First-principles data

With r²SCAN, we obtain for Cu2K3HP4O14 (#2) an E_above_hull of 0.0 meV atom⁻¹, an E_coh of 4.86 eV/atom and a theoretical density of 3.05 g/cc.
With r²SCAN, we obtain for RhSrGe3 (#107) (remark: without LO-TO splitting) a highest optical phonon frequency at Γ of 236 cm-1.
Calculations on InAgSeS (#9) with r2SCAN + spin-orbit coupling (remark: The undoped crystal's own electrons and holes change the coefficient by 10 μV/K or more up to 10¹⁹ per cm³ at 900 K, and the second set's often at heavier doping and lower temperature too. Those values, of which some even have their sign reversed, hang on the gap, and on giving electrons and holes the same relaxation time. r2SCAN usually makes a gap too narrow. HSE06 gives these bands a gap of 1.22 eV) yield a carrier concentration n = p in the undoped material at 600 K of 3e+16 cm⁻³ and a carrier concentration n = p in the undoped material at 900 K of 5.6e+17 cm⁻³.
Calculations on holes in HfZr2N4 (Cmcm) with HSE06 + spin-orbit coupling yield a Seebeck coefficient S at T = 600 K and doping concentration 1e+18 cm⁻³ of 603 μV K⁻¹, a Seebeck coefficient S at T = 600 K and doping concentration 1e+19 cm⁻³ of 418 μV K⁻¹, a Seebeck coefficient S at T = 600 K and doping concentration 1e+20 cm⁻³ of 230 μV K⁻¹ and a Seebeck coefficient S at T = 600 K and doping concentration 1e+21 cm⁻³ of 83 μV K⁻¹.